MACE-MPA-0 (machine-learned potential) gives NiPb3P4 (I-42m, No. 121) (biaxial ε_∥ = -1%, (100) plane) an energy relative to the unstrained cell of 0.341 meV/atom and a mean in-plane stress, positive in tension of -0.219 GPa. GGA-PBEsol gives wurtzite MgO (P63mc, No. 186) (ε = -2.4% along [1-100], all other strain components zero) an energy relative to the unstrained cell of 4.480 meV/atom and a uniaxial stress, positive in tension of -4.763 GPa. MACE-MPA-0 (machine-learned potential) predicts that TiAl3C3 (P63/mmc, No. 194) (biaxial ε_∥ = +1%, (0001) plane) has an energy relative to the unstrained cell of 3.235 meV/atom and a mean in-plane stress, positive in tension of 4.558 GPa. MACE-MPA-0+D3(BJ) (machine-learned potential) gives Cu2InGaO4 (P-3m1) (+1.5% uniaxial strain along [0001]) an energy relative to the unstrained cell of 2.525 meV/atom and a uniaxial stress, positive in tension of 4.278 GPa. LDA gives Li4PCl (R-3m) (-1% biaxial strain in the (0001) plane) an energy relative to the unstrained cell of 0.949 meV/atom and a mean in-plane stress, positive in tension of -0.900 GPa. vdW-DF-C09 gives HfWTi2O8 (Pm) (+0.5% biaxial strain in the (001) plane) an energy relative to the unstrained cell of 0.450 meV/atom and a mean in-plane stress, positive in tension of 1.235 GPa. GGA-PBEsol predicts that Ba5Bi3 (P63/mcm, No. 193) (+2% [1-100] uniaxial strain) has an energy relative to the unstrained cell of 2.731 meV/atom and a uniaxial stress, positive in tension of 0.926 GPa. MACE-MPA-0 (machine-learned potential) predicts that YNi2Si2 (I4/mmm, No. 139) (biaxial ε_∥ = +2.25%, (001) plane) has an energy relative to the unstrained cell of 8.392 meV/atom and a mean in-plane stress, positive in tension of 3.872 GPa. SevenNet-0 (machine-learned potential) gives Bi2TiAlO6 (Amm2, No. 38) (-1% [010] uniaxial strain) an energy relative to the unstrained cell of 0.607 meV/atom and a uniaxial stress, positive in tension of -1.585 GPa. GFN1-xTB (tight binding) gives Ga2Al2PAs3 (P-4m2, No. 115) (biaxial ε_∥ = +0.5%, (001) plane) an energy relative to the unstrained cell of 0.313 meV/atom and a mean in-plane stress, positive in tension of 0.434 GPa. MEAM (force field) predicts that CoCu (P-6m2, No. 187) (biaxial ε_∥ = +1.6%, (10-10) plane) has an energy relative to the unstrained cell of 5.070 meV/atom and a mean in-plane stress, positive in tension of 4.259 GPa. MACE-MPA-0 (machine-learned potential) gives Fe3CoB2 (Fmm2) (+0.8% uniaxial strain along [010]) an energy relative to the unstrained cell of 0.647 meV/atom and a uniaxial stress, positive in tension of 2.901 GPa. MACE-MPA-0 (machine-learned potential) predicts that ordered W0.5Mo0.5Si2 (C2/m, No. 12) (biaxial ε_∥ = +2.25%, (001) plane) has an energy relative to the unstrained cell of 23.26 meV/atom and a mean in-plane stress, positive in tension of 11.83 GPa. GGA-PBE predicts that CuPt-ordered Ga2PAs (R3m) (+1.6% uniaxial strain along [0001]) has an energy relative to the unstrained cell of 2.178 meV/atom and a uniaxial stress, positive in tension of 2.103 GPa. GGA-PBEsol predicts that 19H-SiC (P3m1, No. 156) (+3% [0001] uniaxial strain) has an energy relative to the unstrained cell of 14.86 meV/atom and a uniaxial stress, positive in tension of 15.15 GPa. EAM (force field) gives L1₀-ordered AgAu (+1% [100] uniaxial strain) an energy relative to the unstrained cell of 0.553 meV/atom and a uniaxial stress, positive in tension of 1.034 GPa. GGA-PBEsol gives ordered Sn0.5Ge0.5 (R3m, No. 160) (biaxial ε_∥ = +1%, (0001) plane) (remark: doubtful) an energy relative to the unstrained cell of 1.681 meV/atom. SevenNet-0 (machine-learned potential) gives Zr2NbN3 (I4/mmm) (+1.5% uniaxial strain along [001]) an energy relative to the unstrained cell of 3.120 meV/atom and a uniaxial stress, positive in tension of 5.440 GPa. PET-MAD-S 1.6 (machine-learned potential) gives Al2NP (R3m, No. 160) (ε = +2% along [1-100], all other strain components zero) an energy relative to the unstrained cell of 3.745 meV/atom and a uniaxial stress, positive in tension of 3.908 GPa. SevenNet-l3i5 (machine-learned potential) gives Cs2CrCl4 (I4/mmm, No. 139) (biaxial ε_∥ = +1%, (001) plane) an energy relative to the unstrained cell of 0.657 meV/atom and a mean in-plane stress, positive in tension of 0.323 GPa. PET-MAD-S 1.6 (machine-learned potential) predicts that alpha-Al2S3 (P61) (+1% biaxial strain in the (0001) plane) has an energy relative to the unstrained cell of 0.962 meV/atom and a mean in-plane stress, positive in tension of 0.702 GPa. MACE-MPA-0 (machine-learned potential) predicts that Ge9Si5 (R3m, No. 160) (biaxial ε_∥ = -0.8%, (0001) plane) has an energy relative to the unstrained cell of 1.522 meV/atom and a mean in-plane stress, positive in tension of -1.393 GPa. PET-MAD-S 1.6 (machine-learned potential) gives WTiO4 (Cmmm, No. 65) (+2% [010] uniaxial strain) an energy relative to the unstrained cell of 5.627 meV/atom and a uniaxial stress, positive in tension of 8.220 GPa. PET-MAD-S 1.6 (machine-learned potential) predicts that LiFeP (P4/nmm) (-1.5% uniaxial strain along [001]) has an energy relative to the unstrained cell of 0.978 meV/atom and a uniaxial stress, positive in tension of -1.605 GPa.